Computed values

* Si(100)-(2×1), with one H on each dimer atom, reaction Si-H* + VCl4 → Si-VCl3* + HCl (ligand exchange on a hydrogen-ended surface), 1.18 nm² cell: rev-vdW-DF2//r2SCAN+rVV10 (remark: not checked against measurements) adsorption energy before reaction (negative if bound) -0.37 eV, reaction energy (from the separated reactants to the separated products) 0.60 eV, reaction energy (from the separated reactants to the adsorbed products, before desorption) 0.47 eV, desorption energy of the gaseous product 0.13 eV
* α-cristobalite SiO2(101) with 4.9 single silanols per nm², reaction Si-O-H* + SiH3(NiPr2) → Si-O-SiH3* + HNiPr2 (next cycle's ligand exchange; following O-H* + SiCl4 → O-SiCl3* + HCl and then O-SiCl3* + H2O → O-SiCl2(OH)* + HCl and then O-SiCl2(OH)* + H2O → O-SiCl(OH)2* + HCl and then O-SiCl(OH)2* + H2O → O-Si(OH)3* + HCl; the grafted Si is bonded to one O of the surface), 1.63 nm² cell: r2SCAN+rVV10 (remark: not checked against measurements) adsorption energy before reaction (negative if bound) -0.89 eV, reaction energy (from the separated reactants to the separated products) -0.63 eV, reaction energy (from the separated reactants to the separated products, at the best site found) -0.79 eV
* clean Cu₂O(111), etch step *Cu + *OH + HBr(g) → *Cu-Br + H2O(g) (HBr turning OH into H2O; once the site has reacted with 1 HBr), 1.24 nm² cell: RPBE//r2SCAN+rVV10 (remark: not checked against measurements; the surface is metastable, as it has a lower form) adsorption energy before reaction (negative if bound) -0.27 eV, reaction energy (from the separated reactants to the separated products) -1.27 eV, reaction energy (from the separated reactants to the adsorbed products, before desorption) -1.45 eV, desorption energy of the gaseous product 0.17 eV
* H-terminated Ge(111) (one H per surface Ge atom), etch step (*Ge)3Ge(NH2) + H2O(g) → (*Ge)2Ge(NH2)(OH) + *GeH (H2O breaking the Ge-Ge back bond), 1.25 nm² cell: rev-vdW-DF2//r2SCAN+rVV10 (remark: not checked against measurements) adsorption energy before reaction (negative if bound) -0.32 eV, reaction energy (from the separated reactants to the product) 0.79 eV
* amorphous Si₃N₄ slab bearing 4.3 NH₂ and 4.3 NH per square nanometer of surface, etch step (*N)2(*NH)Si(NH2) + HCl(g) → (*N)2(*NH)SiCl + NH3(g) (HCl replacing NH2), at the Si that starts bonded to N at 1.71, N at 1.71, N at 1.81 and N at 1.85 Å, whose 1.71 Å bond breaks, 1.16 nm² cell: RPBE//r2SCAN+rVV10 (remark: not checked against measurements; a proton is already shared or passed in the adsorbed state; one patch of a glass that a learned potential made; one site of one small amorphous model; the surface is metastable, as it has a lower form) adsorption energy before reaction (negative if bound) -0.65 eV
* hydroxylated bixbyite In2O3(111), with 3.4 bridging OH per nm², reaction O-H* + SnCl4 → O-SnCl3* + HCl (first ligand exchange), 1.78 nm² cell: RPBE//r2SCAN+rVV10 (remark: not checked against measurements) adsorption energy before reaction (negative if bound) -0.17 eV, reaction energy (from the separated reactants to the separated products) 0.67 eV, reaction energy (from the separated reactants to the separated products, at the best site found) 0.26 eV, reaction energy (from the separated reactants to the adsorbed products, before desorption) 0.55 eV, desorption energy of the gaseous product 0.13 eV
* otherwise clean GaAs(111)A (2×2), reaction H2(g) + Cl* → H* + HCl(g) (exchange with a surface group; the molecule's H atom bonds to the surface group's Cl atom, and the rest of the molecule stays on the surface) at a surface Ga atom, a neighbouring As bears H, 1.66 nm² cell: r2SCAN+rVV10 (remark: not checked against measurements) adsorption energy before reaction (negative if bound) -0.08 eV, reaction energy (from the separated reactants to the separated products) 1.21 eV, reaction energy (from the separated reactants to the adsorbed products, before desorption) 0.83 eV, desorption energy of the gaseous product 0.37 eV
* hydroxylated m-HfO₂(001) with 7.6 bridging OH groups per nm², reaction O-H* + Ta(NMe2)5 → O-Ta(NMe2)4* + HNMe2 (first ligand exchange), 1.06 nm² cell: r2SCAN+rVV10 (remark: not checked against measurements) adsorption energy before reaction (negative if bound) -1.21 eV, reaction energy (from the separated reactants to the separated products) -1.03 eV, reaction energy (from the separated reactants to the separated products, at the best site found) -1.73 eV, reaction energy (from the separated reactants to the adsorbed products, before desorption) -1.27 eV, desorption energy of the gaseous product 0.23 eV
* clean Ta(110), reaction InMe3 → InMe2* + Me* (dissociative adsorption), 1.23 nm² cell: rev-vdW-DF2//r2SCAN+rVV10 (remark: not checked against measurements) adsorption energy before reaction (negative if bound) -2.04 eV, reaction energy (from the separated reactants to the product) -3.00 eV, reaction energy (from the separated reactants to the product, at the best site found) -3.13 eV
* clean InN(11-20), reaction NH3(g) → NH2* + H* (dissociative adsorption; NH2 goes to the In atom and H to the N atom) at two bonded surface atoms (bare In and bare N), 1.40 nm² cell: r2SCAN+rVV10 (remark: not checked against measurements) adsorption energy before reaction (negative if bound) -1.56 eV, reaction energy (from the separated reactants to the product) -1.38 eV
* hydroxylated β-Ga2O3(010), with 5.8 terminal OH and 5.8 bridging OH per nm², reaction OH* + phenol → OPh* + H2O (surface group's replacement), 1.37 nm² cell: RPBE//r2SCAN+rVV10 (remark: not checked against measurements) adsorption energy before reaction (negative if bound) 0.09 eV, reaction energy (from the separated reactants to the separated products) 0.23 eV, reaction energy (from the separated reactants to the separated products, at the best site found) 0.29 eV, reaction energy (from the separated reactants to the adsorbed products, before desorption) 0.62 eV, desorption energy of the gaseous product -0.39 eV
* hydroxylated α-Al2O3(0001), with 15.3 bridging OH per nm², reaction O-Ti(OiPr)3* + H2O → O-Ti(OH)(OiPr)2* + iPrOH (co-reactant's ligand exchange; following O-H* + Ti(OiPr)4 → O-Ti(OiPr)3* + iPrOH; the grafted Ti is bonded to one O and two OH of the surface), 1.37 nm² cell: rev-vdW-DF2//r2SCAN+rVV10 (remark: not checked against measurements) adsorption energy before reaction (negative if bound) -0.74 eV, reaction energy (from the separated reactants to the separated products) 0.31 eV, reaction energy (from the separated reactants to the separated products, at the best site found) 0.22 eV, reaction energy (from the separated reactants to the adsorbed products, before desorption) -0.33 eV, desorption energy of the gaseous product 0.64 eV